Simulation summary

orthorhombic intermetallic SrAg in Pnma, #62, (001) facet, outermost layer half a plane of SrAg, subsurface SrAg | r2SCAN | work function φ 2.60 eV
orthorhombic cadmium tin arsenide (Cd2SnAs4) in Pnma, #62, (001) facet, outermost layer 2 As, subsurface 2 Cd | r2SCAN+rVV10 | E_surf 0.48 J m-2
YAB (YAl3(BO3)4) in R32, (11-23) surface, ending in 2 O (out of 3 O) over B, Al (out of Al2BO), half a plane of O, half a plane of O, Al, half a plane of B, O (out of YO), half a plane of O and 3 O, from the bulk band edges | r2SCAN | EA 1.62 eV
Rb3Ac2BiS6 in C2/m, self-trapped hole | r2SCAN+rVV10 | self-trapping energy 0.32 eV | height of the level above the top of the valence band 0.73 eV | structural distortion energy ΔE_dist 0.41 eV
tetragonal intermetallic Fe7Co in P4/mmm, #123, (101) facet, outermost layer half a plane of Fe, subsurface 2 Fe and FeCo | r2SCAN | azimuthally averaged tensile surface stress 1.5 N/m
hexagonal yttrium hexacyanocobaltate (YCo(CN)6) in P6_3/mmc, #194, (10-10) facet, outermost layer 2 N, subsurface Y, from the bulk band edges | r2SCAN | ionization potential 7.81 eV
orthorhombic K3ErSi3O8(OH)2 in Pnma, #62, Er-on-K antisite (ErK), growth environment most conducive to this defect, lattice site 4c (0.13, 0.25, 0.08) | r2SCAN with HSE06 band edges (remark: further charges may be stable) | defect formation energy ΔHD,q (q = +2, EF = EV) -3.47 eV | defect formation energy ΔHD,q (q = +1, EF = EV) 1.78 eV | defect formation energy ΔHD,q (q = 0, EF = EV) 7.96 eV
monoclinic intermetallic Y4Co4Ga in C2/m, #12, (001) facet, outermost layer YCo, subsurface Y | r2SCAN | E_surf 1.30 J m-2
monoclinic hafnium disulfide (HfS2) in P2_1/m, #11, (001) facet, outermost layer S, subsurface Hf | r2SCAN | E_surf 0.28 J m-2
rhombohedral zirconium gallium carbide (Zr5Ga2C3) in R-3m, #166, neutral C vacancy (VC), Wyckoff 6c, x = 0, y = 0, z = 0.36, carbon-rich | r2SCAN | E_form 2.93 eV
orthorhombic calcium magnesium antimonide (Ca2MgSb2) in Cmc2_1, #36, (010) facet, outermost layer Ca, subsurface Sb, from the bulk band edges | HSE06 | EA 1.93 eV
orthorhombic Cu2HgSiSe2S2 in Fmm2, #42, H in an interstitial position (H_i) | HSE06 | (+/-) thermodynamic transition level above the valence band edge 1.14 eV | (+/-) thermodynamic transition level below the conduction band edge 0.18 eV
La2Ag2O2TeSe in P4mm, N on O's site | HSE06 | acceptor ionization energy (0/-) 0.03 eV | (0/-) thermodynamic transition level below the conduction band edge 2.02 eV
orthorhombic terbium erbium silver selenide (TbErAg2Se4) in Cmm2, #35, Zr-on-Tb substitution (ZrTb) | HSE06 (remark: further charges may be stable; 4f levels left out) | (+/0) thermodynamic transition level above the valence band edge 1.17 eV | donor ionization energy (+/0) 0.65 eV
La8Cu3O16 in P1, (01-1) surface, ending in O over La and O, from the bulk band edges | HSE06 | ionization potential 4.81 eV
orthorhombic mercury cadmium telluride (HgCdTe2) in Pmn2_1, #31, In-on-Cd substitution (InCd) | DD-RSH-CAM | (+/0) thermodynamic transition level above the valence band edge 1.00 eV | donor ionization energy (+/0) 0.00 eV